{"formula": "thortveitite-type In2Ge2O7", "sg": "C2/m, monoclinic", "case": "(110)-oriented surface, d_slab = 15.7 Å", "xc": "LDA", "ionisation energy [eV]": 7.7}
{"formula": "InAlS3", "sg": "R3c, rhombohedral", "case": "lead replacing indium (Pb_{In}), 1 of 6 replaced", "xc": "LAK", "remark": "doubtful", "total spin moment m_s of the cell [μ_B]": 0.117, "max. atomic spin moment m_s [μ_B]": 0.019}
{"formula": "Co2GeSi", "sg": "P21", "case": "(100) surface, 13.4 Å film", "xc": "PBEsol", "nearest-neighbor distance averaged over all atoms [Å]": 2.321, "separation of the film's two opposite outermost atomic planes [Å]": 12.17, "closest atom–atom distance [Å]": 2.267}
{"formula": "orthorhombic MoGe2", "xc": "LDA", "calculated band gap E_g [eV]": 0.0, "experimental value": "MoGe2 (phase not stated): band gap 0 eV (metallic, no gap)"}
{"formula": "zinc-blende GaP", "sg": "F-43m", "case": "neutral O interstitial, 32-atom cell", "xc": "PBEsol", "greatest distance moved by any host atom [Å]": 0.467}
{"formula": "NbNiAl2", "sg": "I-4m2, tetragonal", "case": "(100)-oriented surface, d_slab = 5.7 Å", "xc": "PBEsol", "workfunction [eV]": 4.3}
{"formula": "Al3NO3", "sg": "R-3m, rhombohedral", "case": "neutral aluminum vacancy (V_{Al}) (next to 1 N and 3 O), 28 atoms per supercell, pure elements as reference", "xc": "RPBE", "remark": "doubtful: it includes the strain energy of another functional's geometry", "formation enthalpy [eV]": 9.8}
{"formula": "PtNiGe2", "sg": "P2_1/c, monoclinic", "case": "(010)-oriented surface, d_slab = 14.8 Å", "xc": "PBEsol", "surface energy σ [J m⁻²]": 1.4}
{"formula": "D022 TiAl3", "sg": "I4/mmm", "case": "(100) surface, 3.8 Å film", "xc": "PBE", "mean density of states in a window of roughly ±0.2 eV centred on E_F [states/eV per atom]": 1.073}
{"formula": "Mg2SnSiN4", "sg": "I-4, tetragonal", "case": "(100)-oriented surface, d_slab = 9.4 Å", "xc": "r2SCAN+D3(BJ)", "ionisation energy [eV]": 5.3}
{"formula": "ordered Zr0.25Ti0.75O2", "sg": "P2, monoclinic", "case": "nitrogen replacing oxygen (N_{O}) (site 3 of 4), 1 of 16 replaced", "xc": "PBEsol", "total spin moment m_s of the cell [μ_B]": 1, "max. atomic spin moment m_s [μ_B]": 0.540}
{"formula": "β-Si3N4", "sg": "P63/m", "case": "(0001) surface, 4.4 Å film", "xc": "PBE", "nearest-neighbor distance averaged over all atoms [Å]": 1.675, "separation of the film's two opposite outermost atomic planes [Å]": 3.608, "closest atom–atom distance [Å]": 1.617}
{"formula": "zinc-blende TiC", "sg": "F-43m", "xc": "HSEsol", "calculated maximum gap around the Fermi energy [eV]": 1.043, "calculated energy gap between occupied and unoccupied states [eV]": 1.043}
{"formula": "Ba2ZrNbO6", "sg": "Fm-3m, cubic", "xc": "PBE", "remark": "doubtful", "mean density of states in a window of roughly ±0.4 eV centred on E_F [states/eV per atom]": 0.213}
{"formula": "CoCu", "sg": "R-3m", "case": "Al substituting for Co, 12.5% Al", "xc": "PBEsol", "mean density of states in a window of roughly ±0.4 eV centred on E_F [states/eV per atom]": 0.919, "spin polarisation near the Fermi level [%]": -60.53, "total spin moment m_s of the cell [μ_B]": 10.23, "max. atomic spin moment m_s [μ_B]": 1.588}
{"formula": "ordered AlP0.6Sb0.4", "sg": "Cm, monoclinic", "xc": "r2SCAN", "remark": "doubtful", "CBM effective mass [m_e]": 0.35}